DFT results

[r²SCAN+U] manganese sulfate [Pmn21]: calculated least direct gap = 5.23 eV